Computed values

[r²SCAN+rVV10] Ta₉Co₂S₆ (space group No. 189): density of states N(E) averaged over approximately E_F ± 0.4 eV = 0.499 states/eV per atom
[PBEsol+DMFT] C38-type manganese aluminum germanide, Zn replacing Ge, 1 in 8: maximum dynamically screened moment of a d shell in the paramagnetic state = 2.153 Bohr magnetons, largest instantaneous d-shell magnetic moment = 2.709 Bohr magnetons
[vdW-DF2] GaSb (space group P42/mnm), (001) surface, 8.7 Å film: CBM depth below vacuum = 4.6 eV [observed: GaSb (cubic, F-43m): electron affinity = 4.06 eV (300 K)]
[TM] Zr₂TiAl (space group No. 225), (110)-oriented surface, 4.8 Å film: density of states N(E) averaged over approximately E_F ± 0.2 eV = 1.515 states/eV per atom, spin polarization near the Fermi level = 17.98 %, largest atomic spin magnetic moment = 0.959 Bohr magnetons
[DFT (r2SCAN)] ZnGa₂SnN₄ (space group No. 82), neutral Zn-on-Sn antisite, 40-atom cell (remark: doubtful: the moment doesn't fit the electron count, so bands are partly filled on this k-mesh): net μ_spin per cell = 1.185 Bohr magnetons, largest atomic spin magnetic moment = 0.152 Bohr magnetons
[vdW-DF-cx] AuHf (space group No. 129): density of states N(E) averaged over approximately E_F ± 0.4 eV = 0.495 states/eV per atom
[DFT (LDA)] Pd₂AgSn (space group No. 225), (110)-oriented surface, 9.0 Å film (remark: doubtful: it includes the strain energy of another functional's geometry): specific surface energy = 1.3 J/m²
[DFT-PBEsol] TaNb₂W₂Mo (space group No. 38), (010)-oriented surface, 6.8 Å film: work function = 4.8 eV
[HSEsol] MnAuAg (space group No. 107), (110)-oriented surface, 7.1 Å film: work function = 4.5 eV
[SG4] AgGa₃Al (space group No. 186), (10-10)-oriented surface, 10.2 Å film (remark: doubtful): density of states N(E) averaged over approximately E_F ± 0.2 eV = 0.347 states/eV per atom
[TM] PdAg4Sn (space group C2/m), (100) surface, 8.6 Å film: calculated VBM–CBM gap = 0.0 eV
[hybrid DFT (HSE06)] ZrCo₃B₂ (space group No. 166), Y replacing Zr (site 1 of 2), 1 in 6: density of states N(E) averaged over approximately E_F ± 0.4 eV = 0.328 states/eV per atom